Simulation summary

An O atom (bonded to 3 Ga; 3.90 Å from the defect) at interstitial H (charge +1; as a hydroxyl; nearest metals Ga at 2.5 Å, Ga at 2.5 Å, Ga at 2.7 Å, Ga at 3.3 Å and Ga at 3.5 Å) in amorphous In-Ga oxide (In:Ga = 1:2) was studied in r2SCAN meta-GGA (remark: such values missed their lab check; a learned potential made the glass), where its quadrupole coupling C_Q of ¹⁷O equals 4.77 MHz and its field-gradient asymmetry η equals 0.38. the reaction Ru(CH2CHCHCH2)(PhEt)(g) + 5 H2(g) → Ru(s) + PhEt(g) + 4 CH4(g) (PhEt: ethylbenzene) was studied in rev-vdW-DF2 (remark: this method missed its lab check, putting depositions too far uphill), where its electronic reaction energy equals -5.58 eV, its reaction free energy with each gas at 1 bar (200 °C) equals -4.65 eV, its reaction free energy with each gas at 1 bar (300 °C) equals -4.61 eV and its reaction free energy with each gas at 1 bar (400 °C) equals -4.55 eV. a single Ta dopant replacing a host atom 2.2 Å under the Ti(0001) surface was studied in RPBE on rescaled rev-vdW-DF2 geometries (remark: the same calculation in rev-vdW-DF2 missed its lab check on pure metals; magnetic, but relaxed without spin), where its substitution energy (Ta taken from solid Ta, Ti returned to solid Ti) equals 0.27 eV. Within ωB97M-V/SMD//B3LYP-D4, the aqueous cleavage of the Si-C bond of Si(OH)2-CH2 in the ring Si(OH)2CH2(SiH2CH2)2 (a cluster model of SiC or SiCO) by F⁻ (3 further explicit waters, etchant at 1 mol/L, associative path) (remark: this method missed its lab check) is found to have a gas-phase electronic part of the Gibbs energy barrier at 25 °C of -41.9 kJ/mol, a continuum solvation part of the Gibbs energy barrier at 25 °C of 120.1 kJ/mol, a zero-point part of the Gibbs energy barrier at 25 °C of 7.5 kJ/mol, a thermal enthalpy part of the Gibbs energy barrier at 25 °C of -3.4 kJ/mol and an entropic (-TΔS) part of the Gibbs energy barrier at 25 °C of 62.9 kJ/mol. Within r2SCAN+rVV10//rev-vdW-DF2, the reaction Mo((CH3)3CN)2(N(CH3)2)2(g) + 6 O2(g) → Mo(s) + 12 CO(g) + 15 H2(g) + 2 N2(g) (remark: this method missed its lab check, putting depositions too far uphill) is found to have an electronic reaction energy of -0.98 eV, a reaction free energy with each gas at 1 bar (200 °C) of -18.96 eV, a reaction free energy with each gas at 1 bar (300 °C) of -21.96 eV and a reaction free energy with each gas at 1 bar (400 °C) of -24.98 eV. an unsupported monoclinic θ-Al$_{2}$O$_{3}$(001) film (C2/m, 6 cation layers) (indexed on a 11.8 × 2.9 × 5.6 Å cell, at -2% biaxial strain, bare) was studied in HSE06 on r2SCAN+rVV10 geometries (remark: this method missed its lab check; the k-mesh can miss a band edge), where its ionisation energy (from the bulk band edge, mean of both faces) equals 7.95 eV. gaseous RhCp(CO)(NMe3) (name: carbonyl(cyclopentadienyl)(trimethylamine)rhodium) was studied in B2GP-PLYP-D3(BJ)//ωB97X-D3(BJ) (remark: not checked against measurements), where its vertical ionization energy equals 6.35 eV, its adiabatic ionization energy equals 6.17 eV, its adiabatic electron affinity equals 0.09 eV and its anion vertical detachment energy equals 1.39 eV. The reaction Et* → CH2=CH2* + H* (ligand's decomposition on a metal; following C2H6 → Et* + H) on uncovered Cu(111) surface (0.88 nm² cell) was studied in r2SCAN+rVV10 (remark: not checked against measurements), where its reaction energy equals 0.34 eV and its reaction energy (to the product, at the best site found) equals 0.06 eV. Within LAK ΔSCF on r2SCAN geometries, an O atom (neighbours In at 2.16 Å (which has 6 O), In at 2.19 Å (6 O), In at 2.20 Å (4 O), In at 2.24 Å (6 O); 3.47 Å from the defect) at interstitial H (charge -1; as H on metal; nearest metals Zn at 1.8 Å, In at 1.8 Å, In at 2.6 Å, In at 3.2 Å and Ga at 3.3 Å) in amorphous InGaZnO4 (remark: not checked against measurements; a learned potential made the glass; usually not the lowest form at this charge; includes a lasting rearrangement of the glass; without the cell's charged background, about 0.2 eV higher per unit of positive charge) is found to have a core-level O 1s binding-energy shift (relative to its element's mean in the defect-free film) of -0.56 eV. Within r2SCAN on r2SCAN+rVV10 geometries, the reaction Si-C + H2O → Si-OH + H-C of one molecule with one Si-C bond in SiBCN glass (H atomic fraction 8%, model stoichiometry Si$_{28}$B$_{24}$N$_{54}$C$_{8}$H$_{10}$) (at one 1.9 Å bond picked as typical, with the attacked Si bonded to 2 N and 2 C, and the leaving C to 2 B and 2 Si at angles of 95°, 115° and 130° to the bond) (remark: the same calculation in r2SCAN+rVV10 missed its lab check on reaction energies; the glass is a bond-switching model; other bonds change too; this glass's gap and easiest reactions may be those of defects; the attacked bond doesn't fully break) is found to have a reaction energy (from the free gas and the empty glass, negative if favourable) of 1.86 eV. Within r2SCAN meta-GGA, Al [Fm-3m] (in tension along [100], other stresses relaxed) (remark: past the first instability in r2SCAN) is found to have a transverse strain (along [010], at 20% tensile strain) of -3.6 %, a transverse strain (along [010], at 22.5% tensile strain) of -3.7 %, a transverse strain (along [010], at 25% tensile strain) of -3.9 %, a transverse strain (along [010], at 27.5% tensile strain) of -4.0 %, a transverse strain (along [010], at 30% tensile strain) of -4.2 % and a transverse strain (along [010], at 32.5% tensile strain) of -4.3 %. Within ωB97M-V//ωB97X-D3(BJ), the gas-phase dissociative electron attachment e⁻ + Ti(NH2)2(NMe2) → Ti(NH2)(NMe2) + NH2⁻ (remark: not checked against measurements; a structure keeps a stray imaginary mode) is found to have a thermochemical threshold energy at 0 K of 3.43 eV. an interstitial O$_{2}$ molecule in a-InGaZnO of composition In:Ga:Zn = 5:1:6 (charge -1, as a superoxide ion, with O bonded to Zn at 2.09 Å, In at 2.27 Å, and O bonded to Zn at 2.05 Å, Zn at 2.10 Å) was studied in r2SCAN meta-GGA (remark: a learned potential made the glass), where its O-O bond length equals 1.364 Å, its highest harmonic wavenumber of the defect's atoms, with the host held equals 983 cm-1 and its mean Bader charge of that O equals -0.48 e. V-doped 2H-MoS$_{2}$ (P63/mmc, 12.5% of Mo sites substituted, 2.3×10²¹ cm⁻³) (bulk layered crystal, periodic array of neutral dopants, at the undoped r2SCAN+rVV10 lattice, no spin-orbit coupling) was studied in LAK on r2SCAN+rVV10 geometries (remark: the same calculation in HSE06 missed its lab check), where its theoretical change in the band gap on doping (between the host-like band edges) equals -0.158 eV. Within CCSD(T)//ωB97X-D3(BJ), Cl⁺ fragment ion production via e⁻ + SiClI$_{3}$ → SiI$_{3}$ + Cl⁺ + 2e⁻ in the gas phase (remark: not checked against measurements) is found to have a thermochemical threshold energy at 0 K of 17.16 eV. the Rh-Ga compound Rh$_{2}$Ga$_{9}$ [Pc, no. 7] (r2SCAN structure, axes b < a < c) was studied in r2SCAN + Boltzmann transport with a constant mean free path (remark: this method missed its lab check; the bands' parts of the mean Hall coefficient nearly cancel, so unequal scattering could change even its sign), where its apparent carrier density from the size of the mean Hall coefficient at 295 K equals 8.78 ×10²² cm⁻³ and its Hall mobility at 295 K per nm of mean free path equals 0.233 cm²/(V s). The reaction MoCl5 → MoCl4* + Cl* at a full inhibitor layer of (dimethylamino)trimethylsilane (bound by SiMe3(NMe2) + H* → SiC3H9* + C2H7N; 2.7 per nm²) on amorphous WO3 with 4.1 OH per nm² (a model of tungsten's native oxide) (1.46 nm² cell) was studied in rev-vdW-DF2//r2SCAN+rVV10 (remark: not checked against measurements; a surface atom is drawn up, over an unknown barrier; one patch of a glass that a learned potential made), where its reaction energy (from the separated reactants to the adsorbed products) equals -0.14 eV. Within r2SCAN+rVV10, wurtzite AlN with oxygen substituted on 6.25% of anion sites and a compensating cation-vacancy concentration of 2.08% of cation sites ((0001) film at +3% biaxial strain, Al47N45O3 cell) is found to have an effective coordination number of Al of 4.0, a mean bond length of Al of 1.910 Å, an effective coordination number of N of 4.0, a mean bond length of N of 1.914 Å, an effective coordination number of O of 3.0 and a mean bond length of O of 1.836 Å. the fourth intermediate in the aqueous cleavage of the Si-O bond of SiF3-OB(OH)3⁻ (a cluster model of borosilicate glass) by water (helped by H3PO4) (3 further explicit waters, etchant at 1 mol/L, associative path; at this point: adduct) was studied in B3LYP-D4/C-PCM, where its Si-O distance (bond to the leaving group) equals 1.857 Å. Within transition-state theory on rev-vdW-DF2//r2SCAN+rVV10, the reaction [C2H2N3]* + HfCl4 → Cl* + [C2H2N3]HfCl3 at a full inhibitor layer of 1,2,4-triazole (bound by triazole + OH* → C2H2N3* + H2O; 3.4 per nm²), less one molecule per cell, on amorphous SiO$_{2}$ surface with an OH density of 4.1 nm⁻² (1.45 nm² cell, gas at 10 Pa) (remark: not checked against measurements; one patch of a glass that a learned potential made; the slab has a lower form; with estimated vibrations) is found to have a log10 of the rate constant of the reaction from the adsorbed state in s⁻¹ (250 °C) of -1.9. Within LAK ΔSCF on r2SCAN geometries, the nearest metal to an H on metal at an O vacancy holding one H (charge +1) in amorphous In-Ga-Zn oxide (In:Ga:Zn = 1:3:2) (remark: not checked against measurements; a learned potential made the glass) is found to have a scatter (1σ) of the core-level Ga 2p binding-energy shift (over 14 sites where that is Ga) of 0.28 eV. Within r2SCAN ΔSCF on r2SCAN+rVV10 geometries, a surface Zr atom (bonded to 6 O, and to F of the adsorbate; 1.6 Å below the adsorbate-free surface's top heavy atom) beside reacted CF3COOH (split into C2F3O2 (on Zr) and H (on O)) on hydroxylated m-ZrO$_{2}$($\bar{1}$11) at a bridging OH coverage of 4.5 nm⁻² (coverage 0.75 per nm²) (remark: its lab check passed, but had no case like this; other products may be lower; less sure for a transition metal in a compound) is found to have a core-level Zr 3d5/2 binding-energy shift (relative to the substrate's own line) of -0.25 eV, an initial-state part of the Zr 3d5/2 shift (relative to the substrate's own line) of -0.37 eV and a final-state (screening) part of the Zr 3d5/2 shift (relative to the substrate's own line) of 0.12 eV. an isolated neutral Rh–Ba atom pair (lowest electronic state found, classical scattering by the repulsive part of the potential, Ba striking Rh at rest, by laboratory energy) was studied in scalar-relativistic r2SCAN (remark: not checked against measurements), where its nuclear stopping cross section (at 233 eV) equals 584 eV Å², its nuclear stopping cross section (at 700 eV) equals 1190 eV Å², its nuclear stopping cross section (at 2334 eV) equals 2290 eV Å² and its nuclear stopping cross section (at 7003 eV) equals 3730 eV Å². Within r2SCAN-D4//ωB97X-D3(BJ), Cl⁺ fragment ion production via e⁻ + BClBr → BBr + Cl⁺ + 2e⁻ in the gas phase (remark: not checked against measurements) is found to have a thermochemical threshold energy at 0 K of 17.00 eV. Within RPBE ΔSCF on r2SCAN+rVV10 geometries, a Ga atom (bonded to 3 C, and to Si and Ti of the surface) of intact adsorbed GaMe3 on clean C54-TiSi$_{2}$(001) (coverage 0.64 per nm²) (remark: not checked against measurements; the thin slab distorts; the surface is metastable, as it has a lower form; at best metastable, as a reacted form is lower) is found to have a core-level Ga 2p3/2 binding-energy shift (relative to Ga bonded to 3 C in gaseous GaMe3, after adding the adsorbate-free surface's work function) of -3.10 eV. Within r2SCAN+rVV10//rev-vdW-DF2, Al(CH3CH(CH2)CH3)2Cl adsorbed on Al/Co-terminated CoAl(110) (remark: the same calculation in rev-vdW-DF2 missed its lab check; some starts fell apart, so it may be short-lived; the slab's lower magnetic state isn't used) is found to have an adsorption energy (negative if bound) of -2.32 eV and a formation energy (against Al(s), CH4(g), HCl(g) and H2(g)) of 2.30 eV. antipolar Pbca-ZrO$_{2}$ with 3.12% of the host cations replaced by gallium and 3.12% by niobium (stress-free, one quasi-random Zr30GaNbO64 cell) was studied in DFT-LDA (remark: not checked against measurements), where its energy relative to the polar Pca21 phase equals -10.0 meV per formula unit. Within PBE0-D3(BJ) on r2SCAN+rVV10 geometries, the reaction As-Se + H2O → As-OH + H-Se of one molecule with one As-Se bond in amorphous As2Se3 (at one 2.5 Å bond picked as typical, with the attacked As bonded to 3 Se, and the leaving Se to 2 As at an angle of 88° to the bond) (remark: not checked against measurements; a learned potential made the glass) is found to have an energy of the molecule beside the bond before it reacts (relative to the free gas and the empty glass) of 0.09 eV. The reaction [C6H6N]* + MoCl5 → Cl* + [C6H6N]MoCl4 at a full inhibitor layer of aniline (bound by aniline + OH* → C6H6N* + H2O; 4.2 per nm²), less one molecule per cell, on amorphous HfO$_{2}$ surface with an OH density of 6.7 nm⁻² (1.19 nm² cell, gas at 10 Pa) was studied in transition-state theory on r2SCAN+rVV10 (remark: not checked against measurements; in the adsorbed product the ligand only bridges to the surface; one patch of a glass that a learned potential made; with estimated vibrations), where its log10 of the net rate per site in s⁻¹, ignoring competing reactions (250 °C) equals 3.7, its log10 of the net rate per site in s⁻¹, ignoring competing reactions (400 °C) equals 4.0 and its log10 of the net rate per site in s⁻¹, ignoring competing reactions (550 °C) equals 3.4. Within DD-PBE0 on HSE06 geometries, a Si vacancy defect next to an As atom occupying a Si lattice site (Vac$_{Si}$–As$_{Si}$) in 4H-SiC (4H polytype, charge -1, spin 1, on the quasi-cubic site of Si and the quasi-cubic site of Si, about C1 symmetry) (remark: such values missed their lab check; not corrected for spin contamination) is found to have a zero-field splitting D (spin-spin part only) of -2117 MHz and a size of the zero-field splitting E (spin-spin part only) of 553 MHz. Within r2SCAN meta-GGA, polar Pca2₁ Hf$_{0.5}$Zr$_{0.5}$O$_{2}$ containing Mg on 9.38% of cation sites together with compensating O-site vacancies on 4.69% of O sites (stress-free, one quasi-random Zr15Hf14Mg3O61 cell) (remark: not checked against measurements) is found to have a lattice constant a of 5.218 Å, a lattice constant b of 5.055 Å and a lattice constant c of 5.083 Å. the electron-induced dipolar dissociation of gaseous AuCl(C$_{2}$H$_{4}$) into Cl⁻ and Au(C$_{2}$H$_{4}$)⁺ was studied in CCSD(T)//ωB97X-D3(BJ) (remark: not checked against measurements), where its thermochemical threshold energy at 0 K equals 7.74 eV.